Calculated properties

- interstitial H in amorphous InGaZnO4 (cooled at 270 K/ps), 168-atom sample no. 1, Fermi level at the conduction band minimum, against ½H2: HISS (remark: a learned potential made the glass; not checked against measurements) formation energy at the most stable site in charge state -1 (hydride only at charge -1) 0.18 eV